DFT results

Q: What does PBEsol ΔSCF on r²SCAN+rVV10 geometries give for a surface Zn atom (bonded to 3 O, and to Br of the adsorbate; 1.5 Å below the adsorbate-free surface's top heavy atom; one of 2 alike) beside reacted HBr (split into Br (on Zn) and H (on O)) on bare a-InGaZnO4 (adsorption density 0.86 nm⁻²) (remark: its lab check passed, but had no case like this; one small patch, and a learned potential made the glass; other products may be lower)?
A: The binding energy offset of the zinc 2p3/2 photoemission peak from the substrate's own peak is 0.34 eV.

Q: What does HSE06 ΔSCF on r²SCAN+rVV10 geometries give for a surface Zn atom (bonded to 3 O, and to Cl of the adsorbate; 1.4 Å below the adsorbate-free surface's top heavy atom) beside intact adsorbed MoO2Cl2 on (0001) face of wurtzite-structure ZnO after hydroxylation, carrying 5.6 OH bridges per nm² (adsorption density 0.92 nm⁻²) (remark: its lab check passed, but had no case like this; the slab has an unscreened polarization field; partly dissociated, with a bond stretched by over 18%; the slab's own field lowers the top's lines by roughly 0.2 eV against the substrate's; a bond of the surface opens)?
A: The binding energy offset of the zinc 2p3/2 photoemission peak from the substrate's own peak is 0.77 eV.

Q: What does PBEsol ΔSCF on r²SCAN+rVV10 geometries give for a Zn atom (bonded to 2 C, and to 2 Al of the surface) of intact adsorbed ZnMe2 on clean (110)-oriented NiAl surface (adsorption density 1.08 nm⁻²) (remark: not checked against measurements; at best metastable, as a reacted form is lower)?
A: The core-level Zn 2p3/2 binding-energy shift (relative to Zn bonded to 2 C in gaseous ZnMe2, after adding the adsorbate-free surface's work function) is -2.62 eV.

Q: What does r²SCAN ΔSCF on r²SCAN+rVV10 geometries give for a Zn atom (in C2H5Zn; bonded to C, and to O of the surface) of the adsorbed product of the step O-SiMe3* + ZnEt2 → O-ZnEt* + SiMe3Et (earlier: SiMe3(NMe2) binds at O-H and loses NMe2 as HNMe2) on (101) surface of α-cristobalite SiO2 with a single-silanol density of 4.9 nm⁻² (adsorption density 0.61 nm⁻²) (remark: not checked against measurements; the product may have lower forms)?
A: The core-level Zn 2p3/2 binding-energy shift (relative to Zn bonded to 2 C in gaseous ZnEt2) is -0.26 eV, the initial-state part of the Zn 2p3/2 shift (relative to Zn bonded to 2 C in gaseous ZnEt2) is 0.21 eV and the final-state (screening) part of the Zn 2p3/2 shift (relative to Zn bonded to 2 C in gaseous ZnEt2) is -0.47 eV.